Sr5Al4 [C2/m]; r²SCAN; volume-normalised absorption cross-section of a small spherical particle in water over 400–700 nm: 28 μm²/μm³; volume-normalised absorption cross-section of a small spherical particle in water over 700–1350 nm: 7.2 μm²/μm³